First-principles data

[B3LYP-D4/C-PCM] the second transition state in the aqueous cleavage of the Si-N bond of Si(OH)3-NHCH3 (a cluster model of SiCN) by F⁻, 3 further explicit waters, etchant at 1 mol/L, associative path; at this point: H transfer: distance between the central Si and the leaving N = 1.850 angstrom, imaginary-mode frequency νi (magnitude) = 895 cm⁻¹
[B3LYP-D4/C-PCM] third intermediate in the aqueous cleavage of the Si-N bond of Si(NH2)3-N(SiH3)2 (a cluster model of silicon nitride) by water (helped by HF), 3 further explicit waters, etchant at 1 mol/L, associative path; at this point: adduct: distance between the central Si and the leaving N = 1.765 angstrom, Si–O bond distance (new bond) = 1.651 angstrom, angle between the newly bound group and the leaving group at the reaction center = 113 °
[B3LYP-D4/C-PCM] intermediate in the aqueous cleavage of the Si-N bond of Si(OSiH3)2(OH)-NHSiH3 (a cluster model of silicon oxynitride) by H3PO4, 3 further explicit waters, etchant at 1 mol/L, associative path; at this point: adduct: distance between the central Si and the leaving N = 1.991 angstrom
[B3LYP-D4/C-PCM] first transition state in the aqueous cleavage of the Si-N bond of Si(NHSiH3)2(NH2)-NH2 (a cluster model of silicon nitride) by F⁻, 3 further explicit waters, etchant at 1 mol/L, associative path; at this point: Si-F forms: distance between the central Si and the leaving N = 1.733 angstrom, imaginary-mode frequency νi (magnitude) = 125 cm⁻¹, incipient Si–F bond length = 2.206 angstrom, angle between the forming bond and the leaving-group bond = 82 °
[B3LYP-D4/C-PCM] third intermediate in the aqueous cleavage of the Si-N bond of Si(NHSiH3)2F-NHSiH3 (a cluster model of silicon nitride) by NH3, 3 further explicit waters, etchant at 1 mol/L, associative path; at this point: adduct: distance between the central Si and the leaving N = 2.025 angstrom, Si–O bond distance (new bond) = 1.785 angstrom, angle between the newly bound group and the leaving group at the reaction center = 88 °
[B3LYP-D4/C-PCM] second transition state for cleavage of the Si-N bond in the silicon nitride cluster model Si(OH)₃-NHSiH₃ by aqueous H₂F₃⁻, 3 further explicit waters, etchant at 1 mol/L, associative path; at this point: Si-N breaks: distance between the central Si and the leaving N = 2.413 angstrom, imaginary-mode frequency νi (magnitude) = 159 cm⁻¹
[B3LYP-D4/C-PCM] second intermediate minimum on the reaction profile for Si–N scission by OH⁻ in the water-solvated silicon nitride model cluster Si(OH)₂F-NHSiH₃, 3 further explicit waters, etchant at 1 mol/L, associative path; at this point: adduct: distance between the central Si and the leaving N = 2.038 angstrom
[B3LYP-D4/C-PCM] second intermediate in the aqueous cleavage of the Si-N bond of Si(NH2)3-NHSiH3 (a cluster model of silicon nitride) by water (helped by F⁻), 3 further explicit waters, etchant at 1 mol/L, associative path; at this point: adduct: distance between the central Si and the leaving N = 1.974 angstrom, Si–O bond distance (new bond) = 1.670 angstrom, angle between the newly bound group and the leaving group at the reaction center = 92 °
[B3LYP-D4/C-PCM] second transition state in the aqueous cleavage of the Si-N bond of Si(NH2)2-NH in the ring Si(NH2)2NH(SiH2NH) (a cluster model of silicon nitride) by H3PO4, 3 further explicit waters, etchant at 1 mol/L, associative path; at this point: 2 H transfers: distance between the central Si and the leaving N = 1.908 angstrom, imaginary-mode frequency νi (magnitude) = 863 cm⁻¹
[ωB97X-D3(BJ)] gas-phase reaction SiCl(CH3)3 + SiH3NHSiH3 → Si(CH3)3(N(SiH3)2) + HCl, second reactant: a molecular model of an imide bridge; surface modeled: silicon nitride: newly formed Si–N bond distance in product 1 = 1.75 angstrom, Mayer's bond order for the new silicon-nitrogen bond in the first-listed product = 0.99, first-product Hirshfeld net charge on the reaction-site Si = 0.43 e, r_H–Cl (new bond in product 2) = 1.28 angstrom, second-product Mayer bond order for the newly created H–Cl bond = 0.99
[B3LYP-D4/C-PCM] third intermediate in the aqueous cleavage of the Si-N bond of SiF3-NHSiH3 (a cluster model of silicon nitride) by OH⁻ with N(CH3)4⁺, 3 further explicit waters, etchant at 1 mol/L, its parts already together, associative path; at this point: adduct: distance between the central Si and the leaving N = 2.102 angstrom, Si–O bond distance (new bond) = 1.581 angstrom, angle between the newly bound group and the leaving group at the reaction center = 90 °
[ωB97X-D3(BJ)] gas-phase conversion of SiHCl₃ to SiHCl₂NHNH₂ via protonolysis by N₂H₄ with release of HCl: newly formed Si–N bond distance in product 1 = 1.70 angstrom, Mayer's bond order for the new silicon-nitrogen bond in the first-listed product = 1.25, Hirshfeld stockholder charge on the first product's silicon atom = 0.38 e, r_H–Cl (new bond in product 2) = 1.28 angstrom, second-product Mayer bond order for the newly created H–Cl bond = 0.99
[B3LYP-D4/C-PCM] third transition state in the aqueous cleavage of the Si-N bond of Si(OSiH3)3-NHSiH3 (a cluster model of silicon oxynitride) by water (helped by H3PO4), 3 further explicit waters, etchant at 1 mol/L, associative path; at this point: Si-N breaks: distance between the central Si and the leaving N = 2.473 angstrom, imaginary-mode frequency νi (magnitude) = 135 cm⁻¹
[B3LYP-D4/C-PCM] the second transition state in the aqueous cleavage of the Si-N bond of Si(CH2SiH3)(OH)2-NHSiH3 (a cluster model of SiCN) by HF with H3O⁺, 3 further explicit waters, etchant at 1 mol/L, its parts already together, associative path; at this point: Si-N breaks: distance between the central Si and the leaving N = 2.804 angstrom, imaginary-mode frequency νi (magnitude) = 39 cm⁻¹
[B3LYP-D4/C-PCM] the first intermediate in the aqueous cleavage of the Si-N bond of Si(NH2)2F-NHSiH3 (a cluster model of silicon nitride) by acid hydrolysis with H3O⁺, 1 further explicit water, etchant at 1 mol/L, associative path; at this point: adduct: distance between the central Si and the leaving N = 1.717 angstrom, Si–O bond distance (new bond) = 1.903 angstrom, angle between the newly bound group and the leaving group at the reaction center = 89 °
[B3LYP-D4/C-PCM] fifth transition state in the aqueous cleavage of the Si-N bond of Si(NH2)F2-NHSiH3 (a cluster model of silicon nitride) by H3PO4, 3 further explicit waters, etchant at 1 mol/L, associative path; at this point: Si-N breaks: distance between the central Si and the leaving N = 3.064 angstrom, imaginary-mode frequency νi (magnitude) = 72 cm⁻¹